Relaxed structures from a DFT study of one impact of a neutral 15 eV Ar atom on initially bare Cu(111), after adding 9.1 Cl per nm²; incident along the normal, on a line that passes 0.84 Å from Cl 1.6 Å above the top and 0.17 Å from Cu 0.4 Å below the top

They can include metastable forms, forms that only their symmetry keeps from distorting, and reference structures, such as a clean host or a free molecule. Many lattices were held, and may come from another functional. Learned potentials proposed many of the starting structures, and made any amorphous part.

A slab (18 Cl and 180 Cu atoms), relaxed in r2SCAN with the first 36 atoms held:
198
Lattice="13.0813 7.5525 0 -13.0813 7.5525 0 0 0 24.1" pbc="T T F"
Cu 0.727 1.259 2
Cu -1.453 2.518 2
Cu 2.907 2.518 2
Cu -3.634 3.776 2
Cu 0.727 3.776 2
Cu 5.087 3.776 2
Cu -5.814 5.035 2
Cu -1.453 5.035 2
Cu 2.907 5.035 2
Cu 7.267 5.035 2
Cu -7.994 6.294 2
Cu -3.634 6.294 2
Cu 0.727 6.294 2
Cu 5.087 6.294 2
Cu 9.448 6.294 2
Cu -10.174 7.553 2
Cu -5.814 7.553 2
Cu -1.453 7.553 2
Cu 2.907 7.553 2
Cu 7.267 7.553 2
Cu 11.628 7.553 2
Cu -7.994 8.811 2
Cu -3.634 8.811 2
Cu 0.727 8.811 2
Cu 5.087 8.811 2
Cu 9.448 8.811 2
Cu -5.814 10.07 2
Cu -1.453 10.07 2
Cu 2.907 10.07 2
Cu 7.267 10.07 2
Cu -3.634 11.329 2
Cu 0.727 11.329 2
Cu 5.087 11.329 2
Cu -1.453 12.588 2
Cu 2.907 12.588 2
Cu 0.727 13.846 2
Cu -0.727 1.262 4.049
Cu 1.448 2.517 4.047
Cu -2.914 5.029 4.047
Cu 5.805 5.027 4.048
Cu -9.445 6.292 4.048
Cu -5.09 6.285 4.045
Cu 3.631 6.285 4.047
Cu 7.997 6.291 4.048
Cu -11.634 7.548 4.029
Cu -2.902 7.55 4.025
Cu 5.813 7.55 4.026
Cu -9.443 8.802 4.046
Cu -5.087 8.817 4.045
Cu -0.719 8.803 4.049
Cu 3.633 8.817 4.047
Cu 7.998 8.805 4.047
Cu -2.912 10.07 4.048
Cu 5.808 10.072 4.05
Cu 1.444 12.582 4.046
Cu -0.73 13.839 4.049
Cu -2.909 2.514 4.056
Cu -5.094 3.764 4.057
Cu -0.734 3.781 4.057
Cu 3.629 3.764 4.057
Cu -7.268 5.032 4.058
Cu 1.452 5.031 4.057
Cu -0.72 6.292 4.05
Cu 1.463 7.549 4.056
Cu 10.183 7.55 4.055
Cu -7.259 7.55 4.059
Cu -7.268 10.067 4.053
Cu 1.452 10.067 4.052
Cu -5.095 11.334 4.058
Cu -0.734 11.317 4.055
Cu 3.628 11.335 4.057
Cu -2.909 12.584 4.059
Cu -4.359 7.548 6.048
Cu -2.17 1.263 6.096
Cu -0.013 2.536 6.088
Cu -2.197 3.775 6.097
Cu 2.166 3.764 6.104
Cu 6.519 3.773 6.094
Cu -8.716 5.045 6.103
Cu -4.379 5.005 6.089
Cu 0.005 5.042 6.103
Cu 4.341 5.006 6.093
Cu 8.717 5.042 6.105
Cu -6.53 6.278 6.105
Cu -2.183 6.291 6.054
Cu 2.186 6.274 6.099
Cu 6.533 6.288 6.053
Cu -8.698 7.542 6.092
Cu 0.029 7.542 6.093
Cu 4.359 7.548 6.051
Cu 8.748 7.543 6.09
Cu -10.904 8.8 6.053
Cu -6.528 8.817 6.097
Cu -2.181 8.8 6.053
Cu 2.189 8.817 6.093
Cu 6.535 8.8 6.055
Cu -8.718 10.044 6.095
Cu 0.003 10.049 6.095
Cu 8.717 10.047 6.095
Cu -4.372 10.09 6.094
Cu 4.346 10.091 6.095
Cu -2.197 11.32 6.103
Cu 2.164 11.327 6.095
Cu 6.52 11.32 6.101
Cu -0.02 12.557 6.087
Cu -2.173 13.827 6.102
Cu 2.173 13.84 6.053
Cu 0.002 15.099 6.058
Cu 0.714 1.27 8.077
Cu 2.905 2.504 8.128
Cu -1.452 5.034 8.124
Cu 7.26 5.021 8.128
Cu -3.651 6.266 8.075
Cu 5.069 6.269 8.079
Cu -10.161 7.537 8.08
Cu -5.819 7.544 8.128
Cu -1.429 7.539 8.076
Cu 2.903 7.545 8.123
Cu 7.288 7.538 8.076
Cu 11.63 7.533 8.123
Cu -3.644 8.819 8.078
Cu 5.071 8.825 8.077
Cu -1.456 10.054 8.125
Cu 7.251 10.062 8.123
Cu 2.898 12.576 8.126
Cu 0.706 13.811 8.077
Cu -1.476 2.545 8.183
Cu -3.661 3.731 8.182
Cu 5.063 3.73 8.189
Cu 0.704 3.801 8.212
Cu -5.842 4.992 8.211
Cu 2.883 4.991 8.214
Cu -7.964 6.284 8.214
Cu 0.773 6.279 8.216
Cu 9.487 6.277 8.212
Cu -7.959 8.8 8.188
Cu 0.765 8.799 8.188
Cu 9.485 8.799 8.183
Cu -5.838 10.093 8.19
Cu 2.883 10.097 8.191
Cu -3.656 11.348 8.215
Cu 0.699 11.282 8.185
Cu 5.061 11.364 8.218
Cu -1.485 12.534 8.212
Cu -11.643 7.537 10.036
Cu -2.905 7.536 10.036
Cu 5.813 7.546 10.036
Cu -0.692 1.24 10.106
Cu 1.456 2.467 10.121
Cu -2.925 5.06 10.106
Cu 5.79 5.078 10.115
Cu -9.499 6.286 10.128
Cu -5.056 6.307 10.118
Cu -0.774 6.291 10.126
Cu 3.655 6.316 10.125
Cu 7.955 6.297 10.121
Cu -9.489 8.753 10.115
Cu -5.036 8.788 10.115
Cu -0.763 8.764 10.113
Cu 3.675 8.787 10.112
Cu 7.962 8.767 10.108
Cu -2.896 10.014 10.129
Cu 5.821 10.015 10.126
Cu 1.432 12.617 10.112
Cu -0.706 13.864 10.123
Cu -5.104 3.758 10.305
Cu -0.731 3.775 10.311
Cu 3.619 3.759 10.3
Cu -7.261 7.534 10.305
Cu 1.455 7.535 10.305
Cu 10.179 7.533 10.308
Cu -5.092 11.329 10.304
Cu -0.741 11.313 10.305
Cu 3.633 11.323 10.316
Cu -2.914 2.505 10.446
Cu -7.271 5.018 10.531
Cu 1.445 5.027 10.533
Cu -7.271 10.06 10.464
Cu 1.447 10.057 10.453
Cu -2.908 12.574 10.534
Cl -1.661 1.049 12.076
Cl 0.815 3.202 12.103
Cl -2.272 4.323 12.079
Cl 6.45 4.323 12.078
Cl -5.375 5.383 12.098
Cl 3.344 5.381 12.101
Cl -8.527 6.488 12.1
Cl 0.191 6.489 12.104
Cl 8.912 6.487 12.103
Cl -6.022 8.599 12.078
Cl 2.697 8.6 12.078
Cl -9.161 9.707 12.075
Cl -0.441 9.708 12.079
Cl 8.283 9.707 12.078
Cl -3.552 10.756 12.104
Cl 5.174 10.754 12.107
Cl 2.089 11.874 12.081
Cl -1.015 12.936 12.103

A slab after an impact (18 Cl and 180 Cu atoms), relaxed in r2SCAN with the first 36 atoms held:
198
Lattice="13.0813 7.5525 0 -13.0813 7.5525 0 0 0 24.1" pbc="T T F"
Cu 0.727 1.259 2
Cu -1.453 2.518 2
Cu 2.907 2.518 2
Cu -3.634 3.776 2
Cu 0.727 3.776 2
Cu 5.087 3.776 2
Cu -5.814 5.035 2
Cu -1.453 5.035 2
Cu 2.907 5.035 2
Cu 7.267 5.035 2
Cu -7.994 6.294 2
Cu -3.634 6.294 2
Cu 0.727 6.294 2
Cu 5.087 6.294 2
Cu 9.448 6.294 2
Cu -10.174 7.553 2
Cu -5.814 7.553 2
Cu -1.453 7.553 2
Cu 2.907 7.553 2
Cu 7.267 7.553 2
Cu 11.628 7.553 2
Cu -7.994 8.811 2
Cu -3.634 8.811 2
Cu 0.727 8.811 2
Cu 5.087 8.811 2
Cu 9.448 8.811 2
Cu -5.814 10.07 2
Cu -1.453 10.07 2
Cu 2.907 10.07 2
Cu 7.267 10.07 2
Cu -3.634 11.329 2
Cu 0.727 11.329 2
Cu 5.087 11.329 2
Cu -1.453 12.588 2
Cu 2.907 12.588 2
Cu 0.727 13.846 2
Cu -0.726 1.26 4.043
Cu -2.913 2.516 4.042
Cu 1.451 2.517 4.041
Cu -0.734 3.776 4.038
Cu 3.633 3.78 4.04
Cu -7.267 5.032 4.048
Cu -2.912 5.036 4.044
Cu 1.45 5.035 4.046
Cu 5.813 5.036 4.05
Cu -9.448 6.291 4.039
Cu -5.092 6.296 4.046
Cu 3.631 6.3 4.044
Cu 7.994 6.289 4.043
Cu -11.635 7.55 4.036
Cu 1.444 7.544 4.038
Cu 10.177 7.549 4.039
Cu -7.271 7.553 4.037
Cu -2.907 7.554 4.048
Cu 5.818 7.551 4.049
Cu -9.448 8.814 4.033
Cu -5.084 8.812 4.043
Cu 3.634 8.814 4.035
Cu 7.992 8.812 4.039
Cu -7.265 10.082 4.04
Cu 1.445 10.068 4.034
Cu -0.734 11.323 4.047
Cu 3.632 11.326 4.046
Cu 1.449 12.59 4.038
Cu -0.727 13.849 4.039
Cu -5.092 3.782 4.054
Cu -0.737 6.292 4.052
Cu -0.726 8.807 4.055
Cu -2.907 10.07 4.05
Cu 5.814 10.075 4.052
Cu -5.086 11.326 4.051
Cu -2.91 12.583 4.051
Cu 2.172 8.806 6.044
Cu -0.001 2.521 6.068
Cu 4.361 2.521 6.061
Cu -6.543 3.78 6.093
Cu -2.189 3.775 6.073
Cu 2.172 3.773 6.081
Cu 6.539 3.788 6.079
Cu -4.373 5.049 6.089
Cu -0.013 5.025 6.078
Cu 4.348 5.04 6.069
Cu -6.55 6.299 6.072
Cu -2.195 6.283 6.086
Cu 2.176 6.286 6.076
Cu 6.551 6.289 6.083
Cu -8.727 7.55 6.056
Cu 0.002 7.532 6.078
Cu 8.719 7.55 6.067
Cu 13.074 7.549 6.064
Cu -4.353 7.551 6.084
Cu 4.361 7.567 6.067
Cu -10.9 8.81 6.056
Cu -6.54 8.817 6.056
Cu -2.175 8.808 6.087
Cu 6.546 8.811 6.078
Cu 10.897 8.811 6.059
Cu -4.362 10.064 6.085
Cu -0.009 10.067 6.082
Cu 4.361 10.075 6.079
Cu 8.709 10.072 6.073
Cu -2.188 11.324 6.097
Cu 2.16 11.323 6.062
Cu -4.364 12.576 6.09
Cu -0.01 12.586 6.063
Cu 4.355 12.576 6.075
Cu -2.184 13.84 6.068
Cu 2.171 13.848 6.06
Cu 0.727 1.247 8.098
Cu -1.444 2.509 8.119
Cu 2.922 2.511 8.125
Cu -3.652 3.79 8.113
Cu 5.076 3.799 8.117
Cu 0.742 6.247 8.14
Cu -8.023 6.276 8.125
Cu 5.087 6.303 8.093
Cu 9.436 6.289 8.121
Cu -1.451 7.521 8.12
Cu 11.603 7.549 8.106
Cu -10.184 7.557 8.119
Cu -5.804 7.557 8.105
Cu 2.9 7.554 8.107
Cu -7.994 8.802 8.091
Cu 0.72 8.792 8.109
Cu 5.094 8.836 8.134
Cu 9.434 8.821 8.116
Cu -5.83 10.086 8.119
Cu 2.891 10.065 8.097
Cu 0.695 11.332 8.142
Cu -1.45 12.585 8.137
Cu 2.88 12.58 8.095
Cu 0.709 13.839 8.124
Cu 0.712 3.783 8.157
Cu -1.464 5.018 8.165
Cu 2.886 5.003 8.165
Cu 7.282 5.031 8.189
Cu -5.841 5.07 8.159
Cu -3.643 6.294 8.205
Cu 7.268 7.551 8.153
Cu -3.602 8.808 8.151
Cu -1.473 10.091 8.178
Cu 7.242 10.054 8.159
Cu -3.658 11.294 8.176
Cu 5.11 11.331 8.183
Cu -0.733 1.256 10.141
Cu -2.923 2.501 10.102
Cu 1.469 2.478 10.083
Cu -5.097 3.807 10.098
Cu -9.465 6.272 10.137
Cu 3.622 6.319 10.093
Cu -7.289 7.565 10.087
Cu 1.455 7.556 10.149
Cu 5.81 7.566 10.135
Cu 10.186 7.556 10.147
Cu -5.099 8.791 10.083
Cu -0.702 8.801 10.095
Cu 3.594 8.816 10.142
Cu 1.446 10.043 10.136
Cu -7.255 10.063 10.115
Cu 3.585 11.311 10.082
Cu -2.952 12.595 10.091
Cu -2.887 5.007 10.249
Cu 5.771 5.054 10.15
Cu -0.703 6.259 10.152
Cu -11.662 7.547 10.162
Cu -2.872 7.552 10.243
Cu -9.468 8.764 10.183
Cu 7.968 8.863 10.238
Cu 1.429 12.588 10.195
Cu -0.76 13.827 10.167
Cu -0.689 3.741 10.253
Cu 3.642 3.745 10.257
Cu -7.311 5.035 10.342
Cu -5.09 6.3 10.269
Cu 7.978 6.315 10.258
Cu -5.122 11.333 10.321
Cu -0.761 11.337 10.342
Cu 1.481 4.991 10.437
Cu -2.933 10.075 10.367
Cu 5.778 10.088 10.426
Cl -2.15 3.325 12.027
Cl -6.721 6.637 12.032
Cl 0.56 6.577 12.038
Cl -10.468 7.023 12.027
Cl 12.408 7.586 12.03
Cl 8.938 7.742 12.021
Cl 4.844 8.374 12.029
Cl -8.436 9.726 12
Cl 0.982 11.23 12.027
Cl 1.093 3.161 12.12
Cl 6.965 5.167 12.06
Cl 3.603 5.282 12.051
Cl -3.498 6.285 12.068
Cl -1.657 8.99 12.068
Cl -4.845 9.724 12.069
Cl 7.447 10.659 12.101
Cl 4.33 11.645 12.109
Cl -2.289 12.182 12.119

A slab after an impact (18 Cl and 180 Cu atoms), relaxed in r2SCAN with the first 36 atoms held:
198
Lattice="13.0813 7.5525 0 -13.0813 7.5525 0 0 0 24.1" pbc="T T F"
Cu 0.727 1.259 2
Cu -1.453 2.518 2
Cu 2.907 2.518 2
Cu -3.634 3.776 2
Cu 0.727 3.776 2
Cu 5.087 3.776 2
Cu -5.814 5.035 2
Cu -1.453 5.035 2
Cu 2.907 5.035 2
Cu 7.267 5.035 2
Cu -7.994 6.294 2
Cu -3.634 6.294 2
Cu 0.727 6.294 2
Cu 5.087 6.294 2
Cu 9.448 6.294 2
Cu -10.174 7.553 2
Cu -5.814 7.553 2
Cu -1.453 7.553 2
Cu 2.907 7.553 2
Cu 7.267 7.553 2
Cu 11.628 7.553 2
Cu -7.994 8.811 2
Cu -3.634 8.811 2
Cu 0.727 8.811 2
Cu 5.087 8.811 2
Cu 9.448 8.811 2
Cu -5.814 10.07 2
Cu -1.453 10.07 2
Cu 2.907 10.07 2
Cu 7.267 10.07 2
Cu -3.634 11.329 2
Cu 0.727 11.329 2
Cu 5.087 11.329 2
Cu -1.453 12.588 2
Cu 2.907 12.588 2
Cu 0.727 13.846 2
Cu -0.72 1.256 4.041
Cu -2.91 2.519 4.044
Cu -5.087 3.773 4.049
Cu -0.732 3.773 4.043
Cu 3.63 3.775 4.047
Cu -7.261 5.031 4.042
Cu -2.904 5.034 4.044
Cu 1.451 5.031 4.046
Cu 5.81 5.037 4.044
Cu -9.446 6.29 4.045
Cu -5.086 6.287 4.036
Cu -0.719 6.295 4.042
Cu 3.636 6.294 4.038
Cu 7.998 6.287 4.04
Cu 1.45 7.546 4.042
Cu -11.619 7.556 4.049
Cu -7.27 7.552 4.038
Cu -2.905 7.555 4.038
Cu 5.819 7.552 4.043
Cu 10.179 7.552 4.037
Cu -9.446 8.812 4.048
Cu -5.087 8.817 4.036
Cu -0.723 8.815 4.048
Cu 3.63 8.814 4.037
Cu -7.269 10.069 4.046
Cu -2.907 10.07 4.046
Cu 1.45 10.069 4.041
Cu 5.82 10.064 4.047
Cu -5.091 11.331 4.048
Cu 3.637 11.323 4.038
Cu -2.905 12.581 4.044
Cu 1.455 12.594 4.041
Cu -0.721 13.847 4.042
Cu 1.455 2.516 4.055
Cu 7.996 8.812 4.051
Cu -0.727 11.33 4.053
Cu -2.178 1.261 6.058
Cu 2.187 1.264 6.094
Cu -0.01 2.518 6.076
Cu 4.356 2.524 6.081
Cu -2.189 3.775 6.082
Cu 2.178 3.767 6.099
Cu 6.533 3.784 6.065
Cu -4.357 5.03 6.071
Cu -0.007 5.029 6.074
Cu 4.35 5.042 6.072
Cu -10.891 6.301 6.081
Cu -6.532 6.288 6.062
Cu -2.169 6.296 6.059
Cu 2.18 6.28 6.064
Cu 6.55 6.289 6.073
Cu 8.728 7.541 6.07
Cu -13.071 7.55 6.064
Cu -8.721 7.55 6.077
Cu -4.362 7.558 6.056
Cu 0.01 7.556 6.074
Cu 4.369 7.556 6.061
Cu -6.546 8.808 6.063
Cu -2.174 8.809 6.075
Cu 2.17 8.813 6.062
Cu 6.551 8.811 6.09
Cu -4.36 10.073 6.074
Cu -0.004 10.073 6.088
Cu 4.362 10.054 6.071
Cu 8.715 10.069 6.09
Cu -2.176 11.322 6.093
Cu 2.184 11.333 6.067
Cu 6.538 11.32 6.075
Cu -4.352 12.577 6.078
Cu 0.012 12.595 6.075
Cu 4.362 12.574 6.06
Cu -2.178 13.841 6.059
Cu 0.722 1.259 8.109
Cu -1.477 2.524 8.144
Cu 0.705 3.78 8.148
Cu 5.074 3.807 8.123
Cu -5.795 5.014 8.123
Cu -1.477 5.034 8.137
Cu 7.29 5.014 8.135
Cu -7.99 6.278 8.085
Cu -3.629 6.301 8.079
Cu 0.728 6.286 8.114
Cu 5.095 6.298 8.119
Cu 9.451 6.269 8.141
Cu 2.905 7.548 8.074
Cu 7.272 7.533 8.144
Cu -5.819 7.551 8.141
Cu -1.426 7.553 8.124
Cu 11.631 7.55 8.084
Cu -8.014 8.808 8.126
Cu -3.633 8.829 8.124
Cu 9.449 8.803 8.107
Cu -5.826 10.074 8.086
Cu 2.901 10.064 8.117
Cu 0.749 11.337 8.139
Cu 5.074 11.295 8.122
Cu -1.444 12.593 8.11
Cu 2.916 12.604 8.135
Cu 0.756 13.86 8.143
Cu 2.941 2.516 8.203
Cu -3.659 3.757 8.18
Cu 2.887 5.009 8.162
Cu -10.171 7.587 8.188
Cu 0.712 8.841 8.159
Cu 5.119 8.796 8.158
Cu -1.467 10.041 8.178
Cu 7.251 10.091 8.177
Cu -3.602 11.31 8.182
Cu -0.73 1.243 10.12
Cu 1.431 2.543 10.107
Cu -2.921 5.031 10.148
Cu 5.823 5.004 10.147
Cu -7.267 5.054 10.072
Cu -9.454 6.302 10.148
Cu -5.106 6.31 10.142
Cu 3.646 6.314 10.101
Cu -7.258 7.549 10.146
Cu -2.936 7.539 10.071
Cu 1.465 7.528 10.093
Cu 10.184 7.556 10.119
Cu -5.112 8.789 10.145
Cu 3.612 8.806 10.098
Cu 7.974 8.78 10.095
Cu -7.255 10.056 10.072
Cu -0.695 11.324 10.089
Cu -0.74 13.858 10.12
Cu -2.956 2.498 10.241
Cu -0.78 3.74 10.237
Cu -0.761 6.306 10.154
Cu 8.045 6.27 10.234
Cu -11.626 7.597 10.235
Cu -5.078 11.318 10.155
Cu 3.653 11.343 10.154
Cu -2.87 12.558 10.243
Cu 1.439 12.636 10.232
Cu 3.633 3.812 10.329
Cu 1.433 5.038 10.255
Cu 5.828 7.529 10.272
Cu -0.704 8.792 10.317
Cu 5.782 10.049 10.306
Cu 1.462 10.074 10.256
Cu -5.123 3.757 10.423
Cu -2.886 10.041 10.428
Cu -9.451 8.849 10.499
Cl -1.539 2.092 12.035
Cl -0.283 5.121 12.026
Cl -4.192 5.366 12.025
Cl 2.962 5.464 12.044
Cl 6.62 5.976 12.031
Cl 9.876 6.437 12.04
Cl -8.531 7.203 12.038
Cl 1.082 8.539 12.039
Cl 4.678 8.606 12.046
Cl -4.743 10.047 12.03
Cl 2.39 11.526 12.027
Cl 0.405 14.131 12.033
Cl 1.948 1.922 12.142
Cl 5.048 2.956 12.078
Cl -2.117 7.961 12.069
Cl 8.267 9.559 12.117
Cl -1.513 11.179 12.111
Cl 5.773 11.673 12.065
